Simulation summary

DFT-PBE predicts that Ba3HfTi2O9 in P4mm has a cell parameter a of 4.087 Å, a length of lattice vector c of 12.33 Å, a crystallographic density Dx of 6.693 g cm⁻³, an avg. NN distance rNN of 2.156 Å, a shortest bond length from Hf to its first coordination sphere of 2.041 Å and a longest Hf–X distance (X = first-shell neighbor) of 2.294 Å.
r2SCAN+D3(BJ) gives InGaSe2 in P-6m2 a cell parameter a of 3.881 Å, a length of lattice vector c of 16.57 Å, a crystallographic density Dx of 5.263 g cm⁻³, an avg. NN distance rNN of 2.539 Å, a shortest bond length from Ga to its first coordination sphere of 2.435 Å and a longest Ga–X distance (X = first-shell neighbor) of 2.495 Å.
DFT-PBE gives Cd4Zn4STe7 in Cm (-1% biaxial strain in the (100) plane) a cell parameter a of 19.50 Å, a cell length b of 4.410 Å, a length of lattice vector c of 14.75 Å, a crystallographic density Dx of 5.463 g cm⁻³, an avg. NN distance rNN of 2.650 Å and a shortest bond length from Zn to its first coordination sphere of 2.413 Å.
DFT (r2SCAN) predicts that SnSrHf2O6 in Amm2 has a cell parameter a of 8.196 Å, a cell length b of 5.804 Å, a length of lattice vector c of 5.892 Å, a crystallographic density Dx of 7.812 g cm⁻³ and an avg. NN distance rNN of 2.104 Å.